Computed values

rVV10 gives monoclinic Ge4I5Br3 (Cm) a cell volume per atom of 34.2 Å^3/atom. r²SCAN-L predicts that MgZr2Au3 (P4/mmm) has a cell volume per atom of 19.1 Å^3/atom. MS0 predicts that tetragonal HfTiSi (I4/mmm) has a cell volume per atom of 17.0 Å^3/atom. optB88-vdW predicts that rhombohedral Au3NbSeTe3 (R3m) has a cell volume per atom of 30.6 Å^3/atom.